Calculated properties

At the r²SCAN level, an O atom (bonded to 2 In and 1 Zn; 3.58 Å from the defect) at an O vacancy holding one H (charge +1; as H on metal; the missing O was bonded to 2 In and 2 Zn; nearest metals In at 2.0 Å, Zn at 2.2 Å, In at 2.2 Å, Zn at 2.3 Å and Ga at 3.4 Å) in amorphous InGaZnO4 of low density (5.24 g/cm³) (remark: such values missed their lab check; a learned potential made the glass) shows a ¹⁷O QCC (C_Q) of 5.05 MHz and a quadrupole asymmetry parameter η of 0.32.